Simulation summary

With the learned potential PET-MAD, at its own relaxed structure and not DFT's, we obtain for BaCu2S3Sr (space group P2_1/m, #11) a volume in a learned potential, at its own relaxed structure of 23.23 Å³ per atom, a formation energy in a learned potential, at its own relaxed structures of -1.450 eV per atom and an energy above rivals in a learned potential, at its own relaxed structures of 73 meV per atom.

Calculations on HfSe4Sn (space group C2/m, #12) with the learned potential PET-MAD, at its own relaxed structure and not DFT's yield a volume in a learned potential, at its own relaxed structure of 26.21 Å³ per atom, a formation energy in a learned potential, at its own relaxed structures of -0.728 eV per atom and an energy above rivals in a learned potential, at its own relaxed structures of 253 meV per atom.